| Formula | Symmetry | Theory | Remark | Result |
|---|---|---|---|---|
| tetragonal Al2Co2LaB | P4/mmm, no. 123 | DFT (r2SCAN) | - | bare Drude plasma energy 3.55 eV; lowest unscreened intraband plasma energy over electric-field directions 3.27 eV; ħω of the lowest plasmon 14.83 eV; solar absorptance at zero transmittance 51 %; visible light transmission (VLT) through a 10 nm film 30 %; width of the photon-energy range with hyperbolic dispersion 0.00 eV |
| triclinic Ca3MgFe2C6O18 | P-1, no. 2 | r2SCAN+U shifted to the HSE06 gap | - | RI (long-wavelength limit) 1.70; high-frequency dielectric constant ε∞ 2.88; n(589 nm) 1.72; long-wavelength birefringence 0.197; optical anisotropy Δn (589 nm) 0.210; Abbe coefficient 51 |
| orthorhombic PtRh3La4 | Pmm2, no. 25 | DFT (r2SCAN) | - | L* 80; CIELAB a* (+ red, − green) -2; CIE 1976 b* coordinate 2; metric chroma C*ab 3 |
| monoclinic ordered Cu2In0.5Ga0.5 | C2/m, no. 12 | DFT (r2SCAN) | - | abs. cross section per particle volume (small sphere in water, 400–700 nm) 16 μm²/μm³; abs. cross section per particle volume (small sphere in water, 700–1350 nm) 4.2 μm²/μm³ |
| tetragonal CuPtW | P4/nmm, no. 129 | DFT (r2SCAN) | metallic, and in good metals electrons carry most of the heat | electron thermal conductivity ke at 300 K (WF law) 61 W/(m K); ratio of bulk modulus to shear modulus 2.50; longitudinal wave speed cL 4.63 km/s; sound velocity vT (shear mode) 2.36 km/s; average sound speed v_avg 2.65 km/s; characteristic Debye temperature Θ 326 K; minimum lattice thermal conductivity κ_min 0.89 W/(m K) |
| tetragonal Au8Ir | I4/mmm, no. 139 | DFT (r2SCAN) | - | L* 83; CIELAB a* (+ red, − green) 2; CIE 1976 b* coordinate 6; metric chroma C*ab 6 |
| Tl3Mn2VF9 | P-3m1 | r2SCAN+U | - | 6s orbital population per Tl atom (occupied states) 1.9; mean energy of the filled thallium 6s states measured from the valence band edge -5.11 eV; 6p orbital population per Tl atom (occupied states) 0.5; mean energy of the filled thallium 6p states measured from the valence band edge -6.33 eV; 3d orbital population per Mn atom (occupied states) 5.1; mean energy of the filled manganese 3d states measured from the valence band edge -3.62 eV |
| C10H9N3O3 | P-1 | r2SCAN+rVV10 | - | average C Bader charge 0.33 e; average H Bader charge 0.22 e; average O Bader charge -1.22 e; average N Bader charge -0.56 e |